Computed values

DD-RSH-CAM gives substitutional antimony on the selenium site in 2H-MoSe$_2$ (remark: may be too deep; this method missed its lab check) an E(0/1−) - E$_{VBM}$ of 0.18 eV and an E$_{CBM}$ - E(0/1−) of 1.20 eV.

ωB97M-V//r2SCAN+rVV10 predicts that the reaction Si* + F* + NH3(g) → Si(NH2)* + HF(g) at a top Si atom (originally bonded to 3 O and 1 F) on (101) surface of α-cristobalite SiO$_2$ with 4.9 F/nm² (1.63 nm² supercell) (remark: not checked against measurements) has a ΔE$_{rxn}$ for the ligand-uptake step of 0.71 eV.

ωB97M-V//ωB97X-D3(BJ) gives the gas-phase ion-pair formation e⁻ + TaCl3(OtBu) → TaCl3⁻ + OtBu⁺ (rearranged) + e⁻ (remark: not checked against measurements; a ground state's spin is unsure) a 0 K thermochemical limit for the reaction of 9.18 eV.

PBE0-D3(BJ)//ωB97X-D3(BJ) predicts that the gas-phase dissociative electron attachment e⁻ + SnMe2F2 → SnMeF2 + CH3⁻ (remark: not checked against measurements) has a 0 K thermochemical limit for the reaction of 2.92 eV.

PBEsol predicts that substitutional selenium in c-Si (q = +2) (remark: from a small supercell, whose images affect the defect strongly) has a d_Se–Si (4 nearest Si) of 2.50 Å and a harmonic selenium–silicon stretch constant for the 4 closest silicon atoms of 2.9 eV/Å².

transition-state theory on rev-vdW-DF2//r2SCAN+rVV10 gives dicarbonyl(cyclopentadienyl)(ethyl)ruthenium adsorbed on Ru (0001), bare (in-plane cell area 1.01 nm², pressure of the gas 10 Pa) (remark: this method missed its lab check on desorption) a common logarithm of the fraction of sites occupied by the intact molecule at equilibrium at 250 °C, disregarding reactions of 0.0.

r2SCAN+rVV10 predicts that monoclinic (P21/c) Hf$_{0.5}$Zr$_{0.5}$O$_2$ with Gd on 12.5% and Ge on 6.25% of cation sites and compensating vacancies on 3.12% of O sites (relaxed lattice parameters and positions (zero stress), one Hf$_{13}$Zr$_{13}$Gd$_4$Ge$_2$O$_{62}$ SQS, no configurational averaging) has a CN_eff(Ge) of 5.3, an average length of bonds to Ge of 1.892 Å, a CN_eff(O) of 3.2 and an average length of bonds to O of 2.113 Å.

r2SCAN+rVV10 predicts that the ligand transfer O* + NbCl5 → O-NbCl4* + Cl*, which hands Cl to a top Hf atom (originally bonded to 6 O) on clean m-HfO$_2$($\bar{1}$11) (1.31 nm² supercell) has a r(Cl-Hf) at the TS, bond formed of 2.46 Å, a r(Nb-O) at the TS, bond formed of 1.81 Å, a niobium-chlorine distance in the transition-state geometry, for the bond that breaks of 3.30 Å and a lower bound on the imaginary frequency of the transition state of 84 1/cm.

r2SCAN with semicore states gives an O atom (bonded to 2 In and 1 Ga at 1.84 to 2.15 Å) (the lower in coupling of 2 such) in amorphous 3:1:1 indium-gallium-zinc oxide (quenched sample no. 2, free of defects) (remark: such values missed their lab check; a learned potential made the glass) a ¹⁷O QCC (C_Q) of -3.49 MHz.

HSE06 ΔSCF on r2SCAN geometries gives an In atom (neighbours O at 2.12, 2.19, 2.19, 2.21 and 2.28 Å; H at 1.79 Å; nearest metal Ga at 2.96 Å; 1.79 Å from the defect) at interstitial H (charge -1; as H on metal; nearest metals In at 1.8 Å, In at 1.8 Å, Ga at 2.7 Å, Ga at 3.1 Å and In at 3.2 Å) in amorphous InGaZnO$_4$ (remark: not checked against measurements; a learned potential made the glass; usually not the lowest form at this charge; without the cell's charged background, about 0.2 eV higher per unit of positive charge) an indium 3d core-level binding energy minus its mean value in the film without defects of -0.37 eV.

rev-vdW-DF2 predicts that SiH$_3$OCH$_3$ adsorbed on the Si-terminated NbSi$_2$(10$\bar{1}$2) surface (remark: some starts fell apart, so it may be short-lived) has a shortest O–Si bond length between adsorbate and surface of 1.90 Å, a shortest bond between an Si atom of the adsorbate and an Si atom of the surface of 2.57 Å, a shortest Si–Nb bond length between adsorbate and surface of 2.61 Å, a shortest H–Nb bond length between adsorbate and surface of 1.90 Å, a carbon–hydrogen bond length in the adsorbate of 1.10 Å and a carbon–oxygen bond length in the adsorbate of 1.45 Å.

r2SCAN+rVV10 predicts that Pca2₁ Hf$_{0.5}$Zr$_{0.5}$O$_2$ with 6.25% Ge on the cation sites ((111)-oriented film at -2% biaxial strain, single Hf$_{15}$Zr$_{15}$Ge$_2$O$_{64}$ special quasirandom structure) has a CN_eff(O) of 3.2 and an average length of bonds to O of 2.097 Å.

DD-PBE0 on HSE06 geometries predicts that substitutional zinc on the indium site in cubic In$_2$O$_3$ (charge +1, spin 1, on the In site with 6 O at a mean 2.19 Å, about C2 symmetry, nucleus: In with 6 O at 2.12 to 2.27 Å, 2.27 Å from the atom with the most spin, mean of 2 alike) (remark: a lower, rearranged state exists; the isotropic part lacks core polarization) has an isotropic hyperfine coupling constant a$_{iso}$ for ¹¹⁵In of -26.1 MHz and a b(¹¹⁵In) (A∥ = a + 2b) of -1.04 MHz.

r2SCAN predicts that an O atom (bonded to 2 In, 1 Ga and 1 Zn; 3.41 Å from the defect) at an O vacancy (charge 0; the missing O was bonded to 1 In, 1 Ga and 2 Zn; nearest metals In at 1.5 Å, Ga at 1.8 Å, Zn at 1.8 Å, Zn at 2.8 Å and Ga at 3.7 Å) in amorphous 2:1:1 indium-gallium-zinc oxide (remark: not checked against measurements; a learned potential made the glass; with the core hole its sign may differ) has a ΔE$_B$(O 1s, initial state) with respect to the pristine-film O average of -0.01 eV and a ΔE$_B$(O 1s, initial state) with respect to the same site in the defect-free cell of 0.02 eV.

optB88-vdW//rev-vdW-DF2 gives the reaction Ru(chd)(CO)3(g) + 6 AlH3(N(CH3)3)(g) → RuAl6(s) + C6H6(g) + 6 N(CH3)3(g) + 3 CO(g) + 10 H2(g) (chd: 1,3-cyclohexadiene) (remark: this method missed its lab check, putting depositions too far uphill) a ΔE$_{el}$ for the reaction of 1.50 eV, a free energy change of the reaction at 200 °C, 1 bar of each gas of -6.95 eV, a free energy change of the reaction at 300 °C, 1 bar of each gas of -8.54 eV and a free energy change of the reaction at 400 °C, 1 bar of each gas of -10.15 eV.

r2SCAN+rVV10 gives the ligand transfer F* + AlCl(CH3)2 → CH3* + AlFCl(CH3), which hands CH3 to a top Sn atom (originally bonded to 5 O and 1 F) on fluorine-terminated rutile SnO$_2$(110) at 9.3 F nm⁻² (1.29 nm² supercell) (remark: its electronic state is in doubt; sensitive to the slab's thickness) a ZPE correction to the adsorption energy before reaction of -0.03 eV.